Simulation summary

RuAg2O2F4 [C2/m] by TPSSh => calculated lowest direct band-gap energy E_dir 1.700 eV
CdTeMoO₆ [P4̄2₁m], +1% uniaxial strain along [110] by PBE0 => calculated band-gap energy 5.0 eV [experimental value: unstrained CdTeMoO6 (tetragonal, P-421m): band gap = 3.59 eV]
Co6LiZnGa4 [I4/mmm], -0.5% biaxial strain in the (100) plane by SG4 => electronic density of states near the Fermi level (within about 0.4 eV) 0.884 states/eV per atom
CoPt7Si2 [I4/mmm] by MACE-MPA-0 (machine-learned potential) => shear modulus (VRH average) 70.23 GPa, Young's modulus (Voigt–Reuss–Hill average) 189.8 GPa, single-crystal elastic constant C11 296.4 GPa, single-crystal elastic constant C12 187.3 GPa, single-crystal elastic constant C13 169.4 GPa, single-crystal elastic constant C33 277.5 GPa
Fe₆Co₂PtNi [P4mm] by EAM (force field) (remark: doubtful: it relaxed to a cell whose proportions differ from the given one's by over 8%) => shear modulus (VRH average) 71.18 GPa, Young's modulus (Voigt–Reuss–Hill average) 189.4 GPa, single-crystal elastic constant C11 231.2 GPa, single-crystal elastic constant C12 169.3 GPa, single-crystal elastic constant C13 164.0 GPa, single-crystal elastic constant C33 222.2 GPa
AgCuIn2S4 [P1] by r2SCAN => energy relative to the I4̄2m ordering 32.86 meV atom⁻¹
C6H10F6N2Si [P2/c], at 4 GPa by r²SCAN+rVV10 => conduction-band effective mass 1.71 m0
anatase-type ZrO₂ [I4₁/amd] by HSE06+BSE => Eb^exc of the direct-exciton ground state 0.517 eV, lowest bright exciton energy 5.301 eV, n at 589 nm including e–h interaction 2.149 [experimental value: ZrO2 (phase not stated): refractive index = 2.1 (at 633 nm)]
CsCrS2 [Immm], spins alternating (001) planes by r2SCAN => atomic volume 31 Å³ per atom
Pt₆Mn₅Ru [C2/m] by r2SCAN (remark: not the ground state; doubtful) => atomic volume 15 Å³ per atom
Mo₂WSe₆ [C2/m] by r²SCAN+rVV10 => average nearest-neighbor distance at the 6-coordinate W site 2.523 Å
C₃₈H₄₀Cl₆N₆O₂S₂ [P1̄] by mBEEF (remark: doubtful) => conduction-band effective mass 1.20 m0
HfTiN [P4/nmm] by r2SCAN => electronic density of states near the Fermi level (within about 0.2 eV) 0.479 states/eV per atom, shear modulus (VRH average) 119.8 GPa, Young's modulus (Voigt–Reuss–Hill average) 299.3 GPa, single-crystal elastic constant C11 351.1 GPa, single-crystal elastic constant C12 147.0 GPa, single-crystal elastic constant C13 131.1 GPa
CaSbO3 [R-3], on the lattice of CaBiO3 by PBEsol (remark: doubtful) => orientationally averaged effective hole mass (harmonic average) 1.552 m0
β-Ge₃N₄, +2% biaxial strain in the (11-20) plane by MACE-MPA-0+D3(BJ) (machine-learned potential) => total energy per atom referenced to zero strain 8.527 meV atom⁻¹, mean in-plane stress σ∥ (positive = tensile) 5.557 GPa
BaVNiP2 [I-4m2] by PBEsol => formation energy per atom -0.9 eV/atom